compound; space group; system; functional; remark; mean phonon-defect scattering rate from the mass change alone (2 THz) [ns⁻¹]; mean phonon-defect scattering rate from the mass change alone (3 THz) [ns⁻¹]; mean phonon-defect scattering rate from the mass change alone (4 THz) [ns⁻¹]; mean phonon-defect scattering rate from the mass change alone (6 THz) [ns⁻¹]; mean phonon-defect scattering rate from the mass change alone (8 THz) [ns⁻¹]; mean phonon-defect scattering rate from the mass change alone (12 THz) [ns⁻¹]
MgO; Fm-3m; Co on Mg's site, charge +1, no free-carrier scattering, 1e20 defects/cm³; HSE06 (partly with r²SCAN force constants) + T-matrix and Boltzmann transport; the same calculation in r2SCAN missed its lab check on dopants that give free carriers; 0.22; 1.5; 8.2; 150; 40; 18